DFT results

Crystal  System  Theory  Remark  Result
carbon substituted for arsenic at the interface of AlAs grown on GaAs(001)  1.56 × 10¹⁴ atoms per square centimeter  DFT-r2SCAN  -  energy difference ΔE (As site in the bulk-like region of GaAs minus main interfacial site) 0.47 eV; energy at the As site in the seventh atomic layer of GaAs relative to the main interface site 0.49 eV; ΔE vs. main interface site (As site, 3rd atomic layer of GaAs) 0.56 eV; relative energy E_rel at the arsenic site in the 1st atomic plane of GaAs (main interface site taken as zero) 0.27 eV; energy change on moving the impurity from the main interface site to the As site in the second atomic layer of AlAs 0.00 eV; energy difference ΔE (As site in the bulk-like region of AlAs minus main interfacial site) 0.14 eV
O interstitial at the TiSi(010)/Si(110) interface  1.59 × 10¹⁴ atoms per square centimeter  DFT-HSE06  a nearly equal site gives another shift; the contact is strongly strained; an idealized interface; the same calculation in r2SCAN failed its lab check  energy of an interstitial in bulk Si relative to the main interface site 0.45 eV; energy difference, interfacial interstitial minus principal interface site 0.00 eV; interstitial energy in the TiSi interior with respect to the main interface site 1.93 eV
As in place of Ge or Si at the interface of Si0.75Ge0.25 on Si(001)  1.69×10¹⁴ per cm²  DFT-r2SCAN  the alloy is an ordered stand-in  relative energy when substituting for Si in the bulk-like region of Si (main interface site = 0) 0.01 eV; energy change on moving the solute from the main interface site to a substitutional site in the 6th Si atomic layer 0.01 eV; energy for Si-site substitution in the third atomic layer of Si with respect to the main interfacial site 0.00 eV; ΔE (substituting for Si in Si atomic layer 2, relative to the main interface site) 0.00 eV; total energy with the impurity replacing Si in the first atomic layer of Si minus that with it at the main interface site 0.04 eV; energy change on moving the impurity from the main interface site to the Ge site in the second atomic layer of Si0.75Ge0.25 0.01 eV
Al in place of Si at the interface of NiSi(100) on Si(111)  1.3×10¹⁴ per cm²  DFT-r2SCAN  the contact is strongly strained; an idealized interface; this method failed its lab check  ΔE vs. main interface site (Si site, 3rd atomic layer of NiSi) 0.08 eV; energy difference ΔE (Si site in the bulk-like region of NiSi minus main interfacial site) 0.41 eV
B_Ge at the TiGe2(010)/Ge(001) interface  1.24 × 10¹⁴ atoms per square centimeter  DFT-r2SCAN  another sort of site lies lower; the contact is strongly strained; an idealized interface; this method failed its lab check  relative energy when substituting for Ge in the bulk-like region of Ge (main interface site = 0) 0.65 eV; relative energy (Ge site in the 7th atomic layer of Ge vs. main interface site) 0.60 eV; energy for Ge-site substitution in the third atomic layer of Ge with respect to the main interfacial site 0.26 eV; ΔE (substituting for Ge in Ge atomic layer 2, relative to the main interface site) 0.40 eV; total energy with the impurity replacing Ge in the first atomic layer of Ge minus that with it at the main interface site 0.69 eV; relative energy E_rel at the germanium site in the 1st atomic plane of TiGe2 (main interface site taken as zero) 0.00 eV
Si/Si0.75Ge0.25(001) heterojunction with Cl incorporated interstitially at the interface  1.66 × 10¹⁴ atoms per square centimeter  DFT-r2SCAN  the alloy is an ordered stand-in  interstitial energy in the Si0.75Ge0.25 interior with respect to the main interface site 0.05 eV; energy difference, interfacial interstitial minus principal interface site 0.00 eV; energy of an interstitial in bulk Si relative to the main interface site 0.03 eV
As substituting for Si at the type-B CoSi2(111)/Si(111) interface  1.95 × 10¹⁴ atoms per square centimeter  DFT-HSE06  the contact is strongly strained; an idealized interface; the same calculation in r2SCAN failed its lab check  relative energy when substituting for Si in the bulk-like region of Si (main interface site = 0) 0.83 eV; energy for Si-site substitution in the third atomic layer of Si with respect to the main interfacial site 0.53 eV; ΔE (substituting for Si in Si atomic layer 2, relative to the main interface site) 0.00 eV; energy difference ΔE (Si site in the bulk-like region of CoSi2 minus main interfacial site) 0.81 eV
In_Ge at the NiGe(010)/Ge(001) interface  1.55 × 10¹⁴ atoms per square centimeter  DFT-HSE06  an idealized interface; the same calculation in r2SCAN failed its lab check  relative energy when substituting for Ge in the bulk-like region of Ge (main interface site = 0) 1.01 eV; energy for Ge-site substitution in the third atomic layer of Ge with respect to the main interfacial site 0.66 eV; total energy with the impurity replacing Ge in the first atomic layer of Ge minus that with it at the main interface site 0.00 eV; ΔE vs. main interface site (Ge site, 3rd atomic layer of NiGe) 0.08 eV; energy difference ΔE (Ge site in the bulk-like region of NiGe minus main interfacial site) 0.33 eV